crystal; space group; functional; remark; energy of mixing ΔE_mix (reference states: In2Ga3As4Sb and In2Al3As4Sb, both in space group Imm2) [meV atom⁻¹]
AlAs4Ga2In2Sb; Cm; WC; doubtful: it includes the strain energy of another functional's geometry; -1.779